DFT results

We ran PBE on Fe substituting for Pt in L10 PtPd (P4/mmm) (under -0.75% of biaxial strain in the (001) plane, 25% Fe) and found that its DOS within ~0.4 eV of E$_{F}$ is 1.279 states/eV per atom, its DOS spin polarization near E$_{F}$ is -27.67 %, its M$_{tot}$ per cell is 4.944 μ_B and its largest on-site spin moment is 3.341 μ_B.

We ran PBEsol on CsCl-type TiRu and found that its DOS within ~0.4 eV of E$_{F}$ is 0.295 states/eV per atom.

We ran optB88-vdW on a neutral In vacancy in NiIn2 (Fm-3m) (24-atom cell) and found that its DOS within ~0.4 eV of E$_{F}$ is 0.468 states/eV per atom.

When W5Ge4Si6 (P1) is calculated with PBEsol, the DOS within ~0.4 eV of E$_{F}$ is 0.181 states/eV per atom.

When a neutral O vacancy (next to 1 Ir and 1 Mo) in IrMoO5 (Amm2) (under +1.2% of biaxial strain in the (001) plane (on the ordered crystal's own axes), 28-atom cell) is calculated with LAK, the DOS within ~0.4 eV of E$_{F}$ is 0.352 states/eV per atom.

When AuGa$_{2}$ (Fm-3m, cubic) is calculated with PBEsol, the DOS within ~0.4 eV of E$_{F}$ is 0.310 states/eV per atom.

We ran LDA on C incorporated on the N sublattice (C$_\text{N}$) in La$_{2}$NP (R-3m, rhombohedral) (+1% biaxial strain in the (0001) plane (cubic {111}), 1 in 7 substituted) (remark: doubtful) and found that its DOS within ~0.4 eV of E$_{F}$ is 0.272 states/eV per atom.

We ran optB88-vdW on P incorporated on the Te sublattice (P$_\text{Te}$) (site 2 of 4) in a sheet of ordered W$_{0.5}$Mo$_{0.5}$Te$_{2}$ (12.5% P-doped) (remark: doubtful) and found that its DOS within ~0.4 eV of E$_{F}$ is 0.320 states/eV per atom.

When N substituting for O (next to 1 Ta) in Ba2FeTaO6 (P4/mmm) (16.7% N) is calculated with PBE (remark: doubtful: the average over energy may be far from the value at the Fermi level itself, and can even change the other way), the DOS within ~0.4 eV of E$_{F}$ is 0.209 states/eV per atom and the DOS spin polarization near E$_{F}$ is -14.48 %.

When MoSi$_{2}$ (Fmmm, orthorhombic) is calculated with PBE, the DOS within ~0.4 eV of E$_{F}$ is 0.124 states/eV per atom, the direction-averaged Drude plasma frequency is 2.338 eV and the ρ$_{0λ}$ averaged over transport directions is 54.18 10⁻¹⁶ Ω m².

We ran PBE on IrPdGe (P4/nmm, tetragonal) (remark: doubtful: the average over energy may be far from the value at the Fermi level itself, and can even change the other way) and found that its DOS within ~0.4 eV of E$_{F}$ is 0.677 states/eV per atom.

When In2GaTe3 (P-3m1) is calculated with r2SCAN, the DOS within ~0.4 eV of E$_{F}$ is 0.389 states/eV per atom.

We ran LDA on Sc incorporated on the Zr sublattice (Sc$_\text{Zr}$) in ordered Zr$_{0.5}$Ti$_{0.5}$Si$_{2}$ (Amm2, orthorhombic) (20% Sc-doped) and found that its DOS within ~0.4 eV of E$_{F}$ is 0.274 states/eV per atom.

When a neutral Cr vacancy (V$_\text{Cr}$) in CrN (I4/mmm, tetragonal) (supercell size: 32 atoms) is calculated with LAK (remark: doubtful), the DOS within ~0.4 eV of E$_{F}$ is 0.338 states/eV per atom and the DOS spin polarization near E$_{F}$ is -15.87 %.

When B substituting for C in Mn3AlC (Pm-3m) (12.5% B) is calculated with r2SCAN, the DOS within ~0.4 eV of E$_{F}$ is 0.704 states/eV per atom, the DOS spin polarization near E$_{F}$ is -35.39 %, the M$_{tot}$ per cell is 51.77 μ_B and the largest on-site spin moment is 2.377 μ_B.

We ran LAK on a neutral N vacancy (next to 1 Hf and 5 Zr) in HfZr3NbN5 (Cm) (30-atom cell) and found that its DOS within ~0.4 eV of E$_{F}$ is 0.344 states/eV per atom.

We ran PBEsol on Ni substituting for Au in A15 Zr3Au (Pm-3n) (1 in 8) and found that its DOS within ~0.4 eV of E$_{F}$ is 1.001 states/eV per atom.

When Ta$_{2}$W$_{2}$Se$_{7}$Te (P3m1, trigonal) is calculated with optB88-vdW, the DOS within ~0.4 eV of E$_{F}$ is 0.374 states/eV per atom.

We ran AM05 on ZrTi$_{2}$VSi$_{4}$ (Pmmm, orthorhombic) and found that its DOS within ~0.4 eV of E$_{F}$ is 0.613 states/eV per atom.

We ran r2SCAN on P substituting for C (site 3 of 5) in TaSi4C5 (P3m1) (1 in 20) and found that its DOS within ~0.4 eV of E$_{F}$ is 0.155 states/eV per atom.

We ran PBE on LaPd$_{2}$Sb$_{2}$ (P4/nmm, tetragonal) and found that its DOS within ~0.4 eV of E$_{F}$ is 0.419 states/eV per atom.

When a neutral Nb-on-Hf antisite (site 3 of 4) in Hf4ZrNbN6 (P3m1) (36-atom cell) is calculated with PBE, the DOS within ~0.4 eV of E$_{F}$ is 0.328 states/eV per atom.

We ran r2SCAN on a neutral Bi vacancy (V$_\text{Bi}$) (next to 3 Ga and 1 In) in InGa$_{2}$SbBi$_{2}$ (P3m1, trigonal) (supercell size: 24 atoms) and found that its DOS within ~0.4 eV of E$_{F}$ is 0.206 states/eV per atom.

When Cl incorporated on the N sublattice (Cl$_\text{N}$) (site 5 of 6) in TiTa$_{2}$Nb$_{3}$N$_{6}$ (P3m1, trigonal) (16.7% Cl-doped) is calculated with PBEsol, the DOS within ~0.4 eV of E$_{F}$ is 0.356 states/eV per atom.